DFT results

According to WC, Cu3Au-type Ni3Sn has an electronic density of states near the Fermi level (within about 0.2 eV) of 0.695 states/eV per atom and a Fermi velocity averaged over the Fermi surface of 1.468 10⁵ m/s.
At the r2SCAN+rVV10 level, Yb2ScInO (P4/mmm) shows an electronic density of states near the Fermi level (within about 0.2 eV) of 3.644 states/eV per atom.
According to GGA-PBEsol, CrB-type VB has an electronic density of states near the Fermi level (within about 0.2 eV) of 0.304 states/eV per atom and a Fermi velocity averaged over the Fermi surface of 4.035 10⁵ m/s.
According to r²SCAN, Pd3Sn (Pmmn, #59) has an electronic density of states near the Fermi level (within about 0.2 eV) of 0.359 states/eV per atom.
According to HISS, Ta5Ru (Cmmm, #65) has an electronic density of states near the Fermi level (within about 0.2 eV) of 0.712 states/eV per atom.
According to r²SCAN, Ta3Hg (Pm-3n) has an electronic density of states near the Fermi level (within about 0.2 eV) of 1.523 states/eV per atom.
At the HSE12s level, Zr2Mo3N5 (P-6m2, #187) shows an electronic density of states near the Fermi level (within about 0.2 eV) of 0.401 states/eV per atom.
At the WC level, MoNb4N5 (P-6m2, #187) shows an electronic density of states near the Fermi level (within about 0.2 eV) of 0.238 states/eV per atom.
At the GGA-PBEsol level, ordered ScTe0.5Se0.5 (R3m, #160) shows an electronic density of states near the Fermi level (within about 0.2 eV) of 0.257 states/eV per atom, a Fermi velocity averaged over the Fermi surface of 2.637 10⁵ m/s, a Hill shear modulus of 48.34 GPa, an E_Hill of 121.1 GPa, an energy per atom referenced to the P63/mmc structure of 35.52 meV/atom and a VRH Poisson's ratio of 0.253.
At the r²SCAN level, In2GaTe3 (P-3m1, #164) (under biaxial strain of +2% in the (0001) plane, other dimensions fixed) shows an electronic density of states near the Fermi level (within about 0.2 eV) of 0.396 states/eV per atom, a free-carrier plasma energy averaged over all directions of 4.637 eV, an in-plane Drude plasma frequency of 4.588 eV, an orientation-averaged ρλ product of 18.72 10⁻¹⁶ Ω m², an ab-plane ρ × λ of 18.80 10⁻¹⁶ Ω m² and a ρλ along the c-axis of 18.56 10⁻¹⁶ Ω m².
At the GGA-PBEsol level, VFe2Ni (R-3m) shows an electronic density of states near the Fermi level (within about 0.2 eV) of 1.268 states/eV per atom, a Fermi velocity averaged over the Fermi surface of 2.649 10⁵ m/s, a spin polarization P close to the Fermi level of -25.54 % and a largest atomic spin magnetic moment of 1.659 Bohr magnetons.
According to revTPSS, WC-type MoN (P-6m2) has an electronic density of states near the Fermi level (within about 0.2 eV) of 0.548 states/eV per atom and a Fermi velocity averaged over the Fermi surface of 6.346 10⁵ m/s.
According to BLYP+SOC, LaPt2Al (R-3m, #166) has an electronic density of states near the Fermi level (within about 0.2 eV) of 0.530 states/eV per atom and a Fermi velocity averaged over the Fermi surface of 4.838 10⁵ m/s.
At the r2SCAN+rVV10 level, Sr2N2Cl (C2/c) (-3% biaxial strain in the (001) plane, other dimensions held) shows an electronic density of states near the Fermi level (within about 0.2 eV) of 0.405 states/eV per atom, a strain energy of 14.80 meV/atom and a half-trace of the in-plane stress tensor (compression negative) of -4.439 GPa.
At the r2SCAN+SOC level, ZrCdGa2 (P4/mmm) (at 1.5 GPa) shows an electronic density of states near the Fermi level (within about 0.2 eV) of 0.276 states/eV per atom and a Fermi velocity averaged over the Fermi surface of 7.955 10⁵ m/s.
According to SCAN+rVV10, TiIrRhIn (I-4m2, #119) (under biaxial strain of -0.5% in the (001) plane) has an electronic density of states near the Fermi level (within about 0.2 eV) of 0.270 states/eV per atom, a Fermi velocity averaged over the Fermi surface of 7.023 10⁵ m/s, a strain energy of 0.977 meV/atom and a half-trace of the in-plane stress tensor (compression negative) of -1.515 GPa.